crystal, symmetry, case, functional, remark, isotropic ¹³C hyperfine coupling a [MHz], axial ¹³C hyperfine coupling b (A∥ = a + 2b) [MHz], net spin on the atom (in its Voronoi cell) [electrons]
cubic diamond (C), -, "platinum substitutional, charge -2, spin 1, about C3v symmetry, nucleus: C with 4 C at 1.51 to 1.56 Å, 3.86 Å from the atom with the most spin, mean of 3 alike", PBEsol on HSE06 geometries, the ground state is unsure, 7.96, 0.59, 0.009
4H-SiC, P63mc, "Al on Si's site next to C on Si's site, 4H polytype, charge 0, spin 1/2, on the quasi-cubic site of Si and the quasi-cubic site of Si, about C1 symmetry, nucleus: C with 4 Si at 1.88 to 1.90 Å, 2.99 Å from the atom with the most spin", PBEsol on HSE06 geometries, -, 5.47, 7.08, 0.064